DFT results

According to HSE12s, substitutional As on the Pt site (site 2 of 2) in D022 Pt3V (sublattice concentration 1/24) has an electronic DOS in a window of about ±0.4 eV centered on the Fermi energy of 0.492 states/eV per atom, a spin polarization near the Fermi level of 15.63 % and a highest spin moment of any atom of 1.976 μ_B. At the HSE06 level, Pd substituting for Au (site 2 of 2) in Au3O4 in P21/c (1 in 12) shows an electronic DOS in a window of about ±0.4 eV centered on the Fermi energy of 0.259 states/eV per atom.